{"formula": "one H2S molecule on free-standing monolayer h-BN with a four-atom hole (one N and its three neighbours) whose 6 rim atoms are replaced by O", "case": "at the transition state for passing through", "xc": "r2SCAN+rVV10", "distance of its centre of mass from the sheet's mid-plane [Å]": 0.19, "lateral distance of its centre of mass from the defect's centre [Å]": 0.16, "acute angle between the line from the molecule's S to the mean of its H and the sheet's normal [degrees]": 16, "Bader charge of the molecule [e]": 0.02, "shortest distance from the molecule's S to the sheet's O [Å]": 2.67, "shortest distance from the molecule's H to the sheet's O [Å]": 2.06}